DFT (r2SCAN) run on Sc4NiCu2Zn (R-3m) finished: ε_2 at 0.5 eV excluding the intraband (Drude) term = 93, ε_2 at 0.75 eV excluding the intraband (Drude) term = 31, ε_2 at 1 eV excluding the intraband (Drude) term = 13, ε_2 at 1.25 eV excluding the intraband (Drude) term = 7.4, ε_2 at 1.5 eV excluding the intraband (Drude) term = 8.0, ε_2 at 2 eV excluding the intraband (Drude) term = 8.4
DFT (r2SCAN) run on L12 Pt3Fe (#221) finished: ε_2 at 0.5 eV excluding the intraband (Drude) term = 32, ε_2 at 0.75 eV excluding the intraband (Drude) term = 70, ε_2 at 1 eV excluding the intraband (Drude) term = 81, ε_2 at 1.25 eV excluding the intraband (Drude) term = 68, ε_2 at 1.5 eV excluding the intraband (Drude) term = 67, ε_2 at 2 eV excluding the intraband (Drude) term = 39